Calculated properties

[r²SCAN+rVV10] YSb3 (Pmm2): electric field gradient V_zz at Y = 1.40 ×10²¹ V/m², yttrium electric field gradient (EFG) asymmetry parameter = 0.68
[r²SCAN+U+rVV10] InVF3 (C2/m): electric field gradient V_zz at In = -13.4 ×10²¹ V/m², indium electric field gradient (EFG) asymmetry parameter = 0.05, magnitude of the In quadrupole coupling constant = 250 MHz, highest pure quadrupole resonance frequency of indium = 41.6 MHz, electric field gradient V_zz at V = -2.36 ×10²¹ V/m², vanadium electric field gradient (EFG) asymmetry parameter = 0.02
[r2SCAN meta-GGA] TiNiGa (P-6m2): electric field gradient V_zz at Ti = -4.68 ×10²¹ V/m², titanium electric field gradient (EFG) asymmetry parameter = 0.00, magnitude of the Ti quadrupole coupling constant = 27.9 MHz, highest pure quadrupole resonance frequency of titanium = 5.99 MHz, electric field gradient V_zz at Ni = 5.34 ×10²¹ V/m², nickel electric field gradient (EFG) asymmetry parameter = 0.00
[r²SCAN+rVV10] Cs2Ce2PaSe6 (C2/m): electric field gradient V_zz at Cs = -9.82 ×10²¹ V/m², cesium electric field gradient (EFG) asymmetry parameter = 0.11, magnitude of the Cs quadrupole coupling constant = 0.814 MHz, highest pure quadrupole resonance frequency of cesium = 0.174 MHz
[r²SCAN+U] CsPu(SO4)2 (R-3): electric field gradient V_zz at Cs = 6.87 ×10²¹ V/m², cesium electric field gradient (EFG) asymmetry parameter = 0.12, magnitude of the Cs quadrupole coupling constant = 0.570 MHz, highest pure quadrupole resonance frequency of cesium = 0.122 MHz, electric field gradient V_zz at S = -2.84 ×10²¹ V/m², sulfur electric field gradient (EFG) asymmetry parameter = 0.08
[r²SCAN+U] Ni2Mn3Fe(PO4)6 (P1): electric field gradient V_zz at Fe = 1.91 ×10²¹ V/m², iron electric field gradient (EFG) asymmetry parameter = 0.72
[r2SCAN meta-GGA] YSc5Al3 (P63/mcm): electric field gradient V_zz at Y = 1.25 ×10²¹ V/m², yttrium electric field gradient (EFG) asymmetry parameter = 0.00, electric field gradient V_zz at Al = 0.93 ×10²¹ V/m², aluminum electric field gradient (EFG) asymmetry parameter = 0.80, magnitude of the Al quadrupole coupling constant = 3.30 MHz, highest pure quadrupole resonance frequency of aluminum = 0.902 MHz
[r2SCAN meta-GGA] rubidium neodymium tetraphosphate (C2/c): electric field gradient V_zz at Rb = -2.66 ×10²¹ V/m², rubidium electric field gradient (EFG) asymmetry parameter = 0.75, magnitude of the Rb quadrupole coupling constant = 8.60 MHz, highest pure quadrupole resonance frequency of rubidium = 4.69 MHz